DFT results

r²SCAN run on Ta in Im-3m, K migration by the vacancy mechanism, on Ta's site, paired with a vacancy of Ta (remark: not checked against measurements; may not be converged with the cell's size) finished: solute-vacancy binding energy (positive if they attract) = 1.73 eV
RPBE on r2SCAN geometries run on TiSi2 in Cmcm, Zr migration by the vacancy mechanism, on Ti's site, paired with a vacancy of Ti, axes a < c < b (remark: not checked against measurements) finished: solute-vacancy binding energy (positive if they attract) = 0.05 eV
PBEsol on r2SCAN geometries run on zirconium(IV) carbide (ZrC) in Fm-3m, platinum diffusion via vacancies, substitutional on the Zr site, paired with V_Zr (remark: not checked against measurements) finished: solute-vacancy binding energy (positive if they attract) = 3.20 eV
RPBE on r2SCAN geometries run on tantalum(III) nitride (TaN) in P-6m2, gallium diffusion via vacancies, substitutional on the N site, paired with V_N (remark: not checked against measurements; may not be converged with the cell's size) finished: solute-vacancy binding energy (positive if they attract) = 0.78 eV
optB86b-vdW on r2SCAN geometries run on trimolybdenum silicide (Mo3Si) in Pm-3n, gallium diffusion via vacancies, substitutional on the Mo site, paired with V_Mo (remark: not checked against measurements) finished: solute-vacancy binding energy (positive if they attract) = 0.69 eV
PBEsol on r2SCAN geometries run on zirconium boride (ZrB2) in P6/mmm, cadmium diffusion via vacancies, substitutional on the Zr site, paired with V_Zr (remark: not checked against measurements; may not be converged with the cell's size) finished: solute-vacancy binding energy (positive if they attract) = -0.03 eV
r²SCAN run on NbB2 in P6/mmm, Ge migration by the vacancy mechanism, on Nb's site, paired with a vacancy of Nb (remark: not checked against measurements; the ideal crystal is unstable in this method) finished: solute-vacancy binding energy (positive if they attract) = 0.27 eV
RPBE on r2SCAN geometries run on Al3Ni2 in P-3m1, scandium diffusion via vacancies, substitutional on the Al site, paired with V_Al (remark: not checked against measurements; the host rearranges differently round the pair and the lone vacancy; in the lowest pair an atom of Ni has filled the Al vacancy and left its own site empty) finished: solute-vacancy binding energy (positive if they attract) = 0.67 eV
optB86b-vdW on r2SCAN geometries run on iridium monosilicide (IrSi) in Pnma, vanadium diffusion via vacancies, substitutional on the Ir site, paired with an Ir vacancy, b < a < c setting (remark: not checked against measurements) finished: solute-vacancy binding energy (positive if they attract) = 0.13 eV
PBEsol on r2SCAN geometries run on tantalum(IV) carbide (TaC) in Fm-3m, potassium diffusion via vacancies, substitutional on the Ta site, paired with V_Ta (remark: not checked against measurements) finished: solute-vacancy binding energy (positive if they attract) = -0.13 eV
PBEsol on r2SCAN geometries run on HfC in Fm-3m, Sc migration by the vacancy mechanism, on Hf's site, paired with a vacancy of Hf (remark: not checked against measurements) finished: solute-vacancy binding energy (positive if they attract) = 0.58 eV
PBEsol on r2SCAN geometries run on titanium monosilicide (TiSi) in Pnma, silver diffusion via vacancies, Ti-site substitution plus Ti vacancy, b < c < a cell convention (remark: not checked against measurements) finished: solute-vacancy binding energy (positive if they attract) = 0.34 eV
r²SCAN run on zirconium disilicide (ZrSi2) in Cmcm, lithium diffusion via vacancies, on Si's site, paired with a Si vacancy, axes c < a < b (remark: not checked against measurements) finished: solute-vacancy binding energy (positive if they attract) = -0.30 eV
optB86b-vdW on r2SCAN geometries run on AlTa2C in P63/mmc, vanadium diffusion via vacancies, substitutional on the Al site, paired with V_Al (remark: not checked against measurements; a lower resting form in this method isn't counted) finished: solute-vacancy binding energy (positive if they attract) = -0.07 eV
optB86b-vdW on r2SCAN geometries run on molybdenum mononitride (MoN) in Pnma, vanadium diffusion via vacancies, Mo-site substitution plus Mo vacancy, b < c < a cell convention (remark: not checked against measurements; the perfect host can distort, which makes this less sure) finished: solute-vacancy binding energy (positive if they attract) = -0.05 eV
PBEsol on r2SCAN geometries run on platinum dialuminide (PtAl2) in Fm-3m, yttrium diffusion via vacancies, substitutional on the Al site, paired with V_Al (remark: not checked against measurements; may not be converged with the cell's size) finished: solute-vacancy binding energy (positive if they attract) = 0.67 eV
PBEsol on r2SCAN geometries run on AlTi2C in P63/mmc, lanthanum diffusion via vacancies, substitutional on the Al site, paired with V_Al (remark: not checked against measurements) finished: solute-vacancy binding energy (positive if they attract) = 0.32 eV
r²SCAN run on tungsten silicide (WSi2) in I4/mmm, beryllium diffusion via vacancies, substitutional on the Si site, paired with V_Si (remark: not checked against measurements; may not be converged with the cell's size) finished: solute-vacancy binding energy (positive if they attract) = -0.46 eV
RPBE on r2SCAN geometries run on molybdenum monophosphide (MoP) in P-6m2, platinum diffusion via vacancies, substitutional on the P site, paired with V_P (remark: not checked against measurements) finished: solute-vacancy binding energy (positive if they attract) = 0.16 eV
RPBE on r2SCAN geometries run on tantalum heminitride (Ta2N) in P-31m, rhodium diffusion via vacancies, substitutional on the Ta site, paired with V_Ta (remark: not checked against measurements) finished: solute-vacancy binding energy (positive if they attract) = 0.37 eV
RPBE on r2SCAN geometries run on tantalum diboride (TaB2) in P6/mmm, tin diffusion via vacancies, substitutional on the Ta site, paired with V_Ta (remark: not checked against measurements) finished: solute-vacancy binding energy (positive if they attract) = 0.29 eV
r²SCAN run on nickel disilicide (NiSi2) in Fm-3m, scandium diffusion via vacancies, initial configuration Sc on Ni site plus V(Ni), ground-state pair has Sc shifted to the Si site (remark: not checked against measurements; the host rearranges differently round the pair and the lone vacancy) finished: solute-vacancy binding energy (positive if they attract) = 1.95 eV
optB86b-vdW on r2SCAN geometries run on Ni3Si in Pm-3m, Zn migration by the vacancy mechanism, on Ni's site, paired with a vacancy of Ni (remark: not checked against measurements) finished: solute-vacancy binding energy (positive if they attract) = 0.15 eV
r²SCAN run on CoSi2 in Fm-3m, Rh migration by the vacancy mechanism, starting from Rh on Si's site and a vacancy of Si, whose lowest pair has Rh moved to Co's site (remark: not checked against measurements; the host rearranges differently round the pair and the lone vacancy) finished: solute-vacancy binding energy (positive if they attract) = 0.77 eV
RPBE on r2SCAN geometries run on titanium trialuminide (TiAl3) in I4/mmm, bismuth diffusion via vacancies, substitutional on the Al site, paired with V_Al (remark: not checked against measurements) finished: solute-vacancy binding energy (positive if they attract) = 0.47 eV
PBEsol on r2SCAN geometries run on AlIr in Pm-3m, copper diffusion via vacancies, substitutional on the Al site, paired with V_Al (remark: not checked against measurements; may not be converged with the cell's size) finished: solute-vacancy binding energy (positive if they attract) = -0.24 eV
optB86b-vdW on r2SCAN geometries run on niobium subnitride (Nb2N) in P-31m, bismuth diffusion via vacancies, substitutional on the Nb site, paired with V_Nb (remark: not checked against measurements; the host rearranges differently round the pair and the lone vacancy) finished: solute-vacancy binding energy (positive if they attract) = 1.68 eV